{"formula": "MgV2O5", "sg": "Cmcm", "case": "Cu substituting for vanadium (Cu_V), 1 in 12", "xc": "r²SCAN", "lattice parameter along the a axis [Å]": 3.658, "unit-cell edge length b [Å]": 9.999, "c-axis length [Å]": 11.02, "average nearest-neighbor distance at the doped site [Å]": 1.734, "change in cell volume per atom [%]": -0.095}
{"formula": "BaAu5(10-10) surface", "sg": "P6/mmm", "case": "16.0 Å film", "xc": "HISS", "remark": "doubtful: it includes the strain energy of another functional's geometry", "E_surf [J m⁻²]": 0.88}
{"formula": "Pb10TeSSe8", "sg": "P-1", "xc": "GGA-PBEsol", "theoretical E_gap [eV]": 0.19}
{"formula": "FeAl", "sg": "Imma", "xc": "PBEsol+DMFT", "maximum dynamically screened moment of a d shell in the paramagnetic state [μ_B]": 1.187, "instantaneous d-shell moment (maximum over sites) [μ_B]": 2.007, "quasiparticle mass enhancement": 3.175}
{"formula": "Ti6GaN", "case": "(11-20) slab, about 12 Å thick (on the ordered crystal's own axes)", "xc": "mBEEF", "DOS within ~0.2 eV of EF [states/eV per atom]": 1.094}
{"formula": "Ba6NO3F2(010) surface", "sg": "C2/m", "case": "17.6 Å film", "xc": "HSE06", "remark": "doubtful: it includes the strain energy of another functional's geometry", "E_surf [J m⁻²]": 0.32}
{"formula": "Cd5ZnS5Te", "sg": "Cm", "xc": "LDA", "theoretical largest eigenvalue gap in the neighborhood of the Fermi level [eV]": 0.409, "theoretical HOMO-LUMO energy gap ΔEHL [eV]": 0.409}
{"formula": "GeSe2", "sg": "I-42d", "case": "Cr substituting for Ge (Cr_Ge), 1 in 10", "xc": "r²SCAN", "theoretical largest eigenvalue gap in the neighborhood of the Fermi level [eV]": 0.755, "theoretical HOMO-LUMO energy gap ΔEHL [eV]": 0.755, "measured": "undoped GeSe2 (amorphous): optical gap 2.2 eV (optical absorption)"}
{"formula": "AgAl7", "sg": "Fm-3m", "case": "Zn substituting for Al (Zn_Al) (next to 2 Ag and 10 Al), 1 in 28", "xc": "MS-B86bl", "DOS within ~0.4 eV of EF [states/eV per atom]": 0.361}
{"formula": "HfZr2S2Te3Se", "sg": "Cm", "xc": "GGA-PBEsol", "remark": "doubtful: it includes the strain energy of another functional's geometry", "enthalpy of formation [eV atom⁻¹]": -1.15}
{"formula": "NbGe2", "sg": "P6422", "case": "(0001) surface, 11.3 Å film", "xc": "r²SCAN", "DOS within ~0.2 eV of EF [states/eV per atom]": 0.683}
{"formula": "Ti2TaNbAl10Hg2", "sg": "P4mm", "case": "middle pair", "xc": "PET-MAD-S 1.6 (machine-learned potential)", "defect pairing energy (negative when pairing is favourable) [eV]": -0.577}
{"formula": "Ba2OHI(100) surface", "sg": "C2/m", "case": "18.2 Å film", "xc": "HSE06", "geometric slab thickness excluding atomic radii [Å]": 16.34, "shortest interatomic distance [Å]": 2.436}
{"formula": "W2Ni3IrCo2", "sg": "Pm", "xc": "RPA@r²SCAN", "remark": "doubtful: it includes the strain energy of another functional's geometry", "enthalpy of formation [eV atom⁻¹]": -0.03}
{"formula": "TaMoFe4(10-10) surface", "sg": "P-3m1", "case": "4.0 Å film", "xc": "r²SCAN", "magnetic moment [μB per atom]": 1.51}
{"formula": "WIr3", "sg": "Pm-3m", "xc": "SOGGA", "enthalpy of formation [eV atom⁻¹]": -0.29}
{"formula": "Na2Li2MgZnTe4", "sg": "Cm", "xc": "r²SCAN", "bulk elastic modulus [GPa]": 26}
{"formula": "awaruite (Ni3Fe)", "case": "Re substituting for Ni (Re_Ni), 1 in 24", "xc": "r²SCAN", "remark": "doubtful", "total spin moment ms of the cell [μ_B]": 39.52}
{"formula": "Sc4CSb2", "sg": "I4/mmm", "case": "Sn substituting for Sb (Sn_Sb), 1 in 10", "xc": "BEEF-vdW", "DOS within ~0.4 eV of EF [states/eV per atom]": 0.744}
{"formula": "Rh5Co", "sg": "P-3m1", "case": "(10-10) surface, 6.9 Å film", "xc": "r²SCAN+rVV10", "remark": "doubtful", "magnetic moment [μB per atom]": 0.47}
{"formula": "Ag2O3", "sg": "Fdd2", "case": "Pd substituting for Ag (Pd_Ag), 1 in 12", "xc": "B3LYP", "theoretical largest eigenvalue gap in the neighborhood of the Fermi level [eV]": 1.769, "theoretical HOMO-LUMO energy gap ΔEHL [eV]": 1.769, "total spin moment ms of the cell [μ_B]": 1, "highest spin magnetic moment among all atomic sites [μ_B]": 0.634}
{"formula": "La2Pt4GeSi3", "sg": "P-4m2", "case": "neutral Si monovacancy (V_Si) (5-fold site), 30-atom cell, from the pure elements", "xc": "HSE06", "remark": "doubtful: it includes the strain energy of another functional's geometry", "formation enthalpy [eV]": 2.57}
{"formula": "LaBiO2Se(010) surface", "sg": "P21/m", "case": "4.1 Å film", "xc": "mTASK", "electron affinity (EA) [eV]": 0.84}
{"formula": "CdHg2Zn2Se5(100) surface", "sg": "Imm2", "case": "4.2 Å film", "xc": "vdW-DF2", "ionization energy [eV]": 5.39}